Computed values

| compound | space group | case | method | remark | result | measured |
|---|---|---|---|---|---|---|
| Pt2Mo-type VNi2 | Immm | (001) surface, 18.8 Å film | revPBE | doubtful: it includes the strain energy of another functional's geometry | surface energy 2.5 J/m2 | - |
| Mg2Zn2SeTe3 | Pmm2 | - | MACE-MPA-0 (machine-learned potential) | - | volume 30 Å³/atom | - |
| LiCuIn4 | I422 | (100) surface, film thickness 13.5 Å | GGA-PBE | - | surface energy 0.5 J/m2 | - |
| 1T-TiSe2 | P-3m1 | Al substituting for Ti, 1 in 9 | PBE+D3(BJ) | - | lattice constant a 3.502 Å; lattice constant c 5.832 Å; mean distance from the doped site to its 6 nearest neighbours 2.537 Å; change in volume per atom 0.998 % | - |
| B3 ZnO | - | (110) surface, film thickness 4.9 Å | PBE0@PBE | - | calculated smallest direct gap 3.899 eV | bulk ZnO (zinc blende, F-43m): band gap = 3.27 eV |
| MoSiC2 | P63mc | phosphorus substitutional on carbon (P_C) (3-fold site), 6.25% P substitution | GGA-PBE | - | density of states within about 0.4 eV of the Fermi level 0.456 states/eV per atom | - |
| CrMoN2 | P-3m1 | - | PET-OMat-S (machine-learned potential) | - | volume 9 Å³/atom | - |
| WGeSi | Cmcm | (001) surface, film thickness 9.2 Å | GGA-PBEsol | - | mean distance to the nearest neighbour 2.550 Å; distance between the film's outermost nuclei 7.413 Å; shortest distance between two atoms 2.512 Å | - |